Calculated properties

Q: What does DFT (PBE) give for CdMnS2 (P-3m1) (remark: not the ground state)?
A: The crystallographic density D_x is 4.972 g/cm^3, the average nearest-neighbour interatomic distance is 2.652 Å, the a-axis lattice constant is 3.765 Å, the cell parameter along the c axis is 6.297 Å and the average S-site bond length (6 nearest neighbors) is 2.686 Å.

Q: What does DFT (PBEsol) give for B20 manganese monosilicide (P2_13) (-1.2% [110] uniaxial strain)?
A: The crystallographic density D_x is 6.210 g/cm^3, the average nearest-neighbour interatomic distance is 2.256 Å, the minimum first-shell coordination distance d_min of Si is 2.248 Å, the longest Si–X distance (X = first-shell neighbor) is 2.770 Å and the average transverse strain is 0.263 %.
In the lab, unstrained MnSi (P213) shows a density of 5.9 g/cm³ (288 K).

Q: What does DFT (PBE) give for MgCdHf2O6 (R3)?
A: The crystallographic density D_x is 7.775 g/cm^3, the average nearest-neighbour interatomic distance is 2.079 Å, the a-axis lattice constant is 5.470 Å, the cell parameter along the c axis is 14.58 Å and the average Hf-site bond length (6 nearest neighbors) is 2.111 Å.

Q: What does DFT (PBEsol) give for TaTiCN (R3m)?
A: The crystallographic density D_x is 10.34 g/cm^3, the average nearest-neighbour interatomic distance is 2.150 Å, the a-axis lattice constant is 3.067 Å, the cell parameter along the c axis is 15.07 Å and the average Ti-site bond length (6 nearest neighbors) is 2.156 Å.

Task: estimate the DFT (PBEsol) result for CsCl-type potassium iodide ((110) biaxial strain, ε = +0.8%).
Answer: crystallographic density D_x 3.605 g/cm^3, average nearest-neighbour interatomic distance 3.658 Å, minimum first-shell coordination distance d_min of I 3.658 Å, longest I–X distance (X = first-shell neighbor) 3.694 Å and lattice strain Δd/d_0 of the (110) planes -0.669 %
Measurements on unstrained KI (B1, Fm-3m) find a density of 3.13 g/cm³.

Task: estimate the DFT (r2SCAN) result for SnO2 (stannic oxide) (Fd-3m).
Answer: crystallographic density D_x 2.898 g/cm^3, average nearest-neighbour interatomic distance 1.914 Å, a-axis lattice constant 8.840 Å and average Sn-site bond length (4 nearest neighbors) 1.914 Å
In the lab, SnO2 (tetragonal, P42/mnm) shows a density of 6950 kg/m³ (293 K).

Q: What does DFT (PBEsol) give for YGaAl2N4 (Pm)?
A: The crystallographic density D_x is 4.508 g/cm^3, the average nearest-neighbour interatomic distance is 1.931 Å, the a-axis lattice constant is 5.253 Å, the lattice parameter b is 3.280 Å, the cell parameter along the c axis is 5.743 Å and the lattice angle β of the conventional cell is 90.74 degrees.

Task: estimate the DFT (PBE) result for HfRu2N3 (P-3m1).
Answer: crystallographic density D_x 11.33 g/cm^3, average nearest-neighbour interatomic distance 2.163 Å, a-axis lattice constant 3.264 Å, cell parameter along the c axis 6.713 Å and average Ru-site bond length (6 nearest neighbors) 2.165 Å

Task: estimate the DFT (PBEsol) result for La2ZnNbO6 (P4/mmm).
Answer: crystallographic density D_x 6.986 g/cm^3, average nearest-neighbour interatomic distance 2.109 Å, a-axis lattice constant 3.943 Å, cell parameter along the c axis 8.136 Å and average Nb-site bond length (6 nearest neighbors) 1.979 Å

Q: What does DFT (r2SCAN) give for CdTe (cadmium telluride) ((001) biaxial strain, ε = +0.75%)?
A: The crystallographic density D_x is 5.625 g/cm^3, the average nearest-neighbour interatomic distance is 2.844 Å, the minimum first-shell coordination distance d_min of Te is 2.844 Å, the longest Te–X distance (X = first-shell neighbor) is 2.844 Å and the lattice strain Δd/d_0 of the (001) planes is -1.027 %.
In experiments on unstrained CdTe (cubic, F-43m), the density is 5.86 g/cm³.

Task: estimate the DFT (PBEsol) result for pyrochlore cadmium pyroantimonate (+1% [001] uniaxial strain).
Answer: crystallographic density D_x 6.973 g/cm^3, average nearest-neighbour interatomic distance 2.053 Å, minimum first-shell coordination distance d_min of Cd 2.239 Å, longest Cd–X distance (X = first-shell neighbor) 2.239 Å and average transverse strain -0.293 %

Task: estimate the DFT (PBE) result for Sc3YN (Pm-3m).
Answer: crystallographic density D_x 3.938 g/cm^3, average nearest-neighbour interatomic distance 2.515 Å, a-axis lattice constant 4.646 Å and average Y-site bond length (12 nearest neighbors) 3.285 Å

Task: estimate the DFT (PBE) result for NaSbF4 (sodium tetrafluoroantimonate) (R-3m).
Answer: crystallographic density D_x 4.110 g/cm^3, average nearest-neighbour interatomic distance 2.305 Å, a-axis lattice constant 4.056 Å, cell parameter along the c axis 18.78 Å and average Sb-site bond length (8 nearest neighbors) 2.344 Å
In the lab, NaSbF4 (P21/c) shows a density of 3.83 g/cm³.

Task: estimate the PBE+D3(BJ) result for HfF2Cl2 (Cmmm).
Answer: crystallographic density D_x 3.623 g/cm^3, average nearest-neighbour interatomic distance 2.178 Å, a-axis lattice constant 4.132 Å, lattice parameter b 15.44 Å, cell parameter along the c axis 4.128 Å and mean distance between the Cl site and its first-shell neighbors 2.349 Å

Q: What does DFT (PBEsol) give for Sc4GaN5 (R-3m)?
A: The crystallographic density D_x is 4.919 g/cm^3, the average nearest-neighbour interatomic distance is 2.203 Å, the a-axis lattice constant is 3.138 Å, the cell parameter along the c axis is 37.94 Å and the average Ga-site bond length (6 nearest neighbors) is 2.161 Å.

Task: estimate the DFT (PBEsol) result for Sc2InYN4 (P2/m).
Answer: crystallographic density D_x 5.900 g/cm^3, average nearest-neighbour interatomic distance 2.272 Å, a-axis lattice constant 5.620 Å, lattice parameter b 3.273 Å, cell parameter along the c axis 5.688 Å and lattice angle β of the conventional cell 109.9 degrees

Task: estimate the DFT (PBEsol) result for Pb2ZnSe2Te (Immm).
Answer: crystallographic density D_x 8.067 g/cm^3, average nearest-neighbour interatomic distance 2.868 Å, a-axis lattice constant 4.146 Å, lattice parameter b 5.981 Å, cell parameter along the c axis 12.71 Å and average Pb-site bond length (6 nearest neighbors) 3.081 Å

Task: estimate the DFT (PBE) result for CdMnTe2 (R-3m).
Answer: crystallographic density D_x 6.628 g/cm^3, average nearest-neighbour interatomic distance 2.935 Å, a-axis lattice constant 4.172 Å, cell parameter along the c axis 21.07 Å and average Te-site bond length (6 nearest neighbors) 2.984 Å

Q: What does DFT (PBE) give for HfWO4 (P4/mmm)?
A: The crystallographic density D_x is 11.28 g/cm^3, the average nearest-neighbour interatomic distance is 2.151 Å, the a-axis lattice constant is 3.572 Å, the cell parameter along the c axis is 4.919 Å and the average W-site bond length (4 nearest neighbors) is 2.143 Å.

Q: What does DFT (PBE) give for YSnGe (Cmcm)?
A: The crystallographic density D_x is 6.491 g/cm^3, the average nearest-neighbour interatomic distance is 3.002 Å, the a-axis lattice constant is 4.434 Å, the lattice parameter b is 10.36 Å, the cell parameter along the c axis is 6.241 Å and the average Sn-site bond length (10 nearest neighbors) is 3.142 Å.

Task: estimate the DFT (PBE) result for Ti4Co7Ge6 (Im-3m).
Answer: crystallographic density D_x 7.690 g/cm^3, average nearest-neighbour interatomic distance 2.466 Å, a-axis lattice constant 7.658 Å and average Ti-site bond length (12 nearest neighbors) 2.729 Å

Task: estimate the rev-vdW-DF2 result for CdSnSe2 (P4mm).
Answer: crystallographic density D_x 5.944 g/cm^3, average nearest-neighbour interatomic distance 2.771 Å, a-axis lattice constant 5.252 Å, cell parameter along the c axis 3.941 Å and average Se-site bond length (4 nearest neighbors) 2.835 Å

Q: What does DFT (PBE) give for tausonite (strontium titanium oxide) (+1.5% [001] uniaxial strain)?
A: The crystallographic density D_x is 4.938 g/cm^3, the average nearest-neighbour interatomic distance is 2.134 Å, the minimum first-shell coordination distance d_min of Sr is 2.777 Å, the longest Sr–X distance (X = first-shell neighbor) is 2.803 Å and the average transverse strain is -0.348 %.
When unstrained SrTiO3 (cubic perovskite, Pm-3m) is measured, the density is 5.116 g/cm³ (X-ray density).

Q: What does DFT-LDA give for BeGeSb2 (R3m)?
A: The crystallographic density D_x is 5.582 g/cm^3, the average nearest-neighbour interatomic distance is 2.461 Å, the a-axis lattice constant is 4.091 Å, the cell parameter along the c axis is 20.02 Å and the average Sb-site bond length (4 nearest neighbors) is 2.522 Å.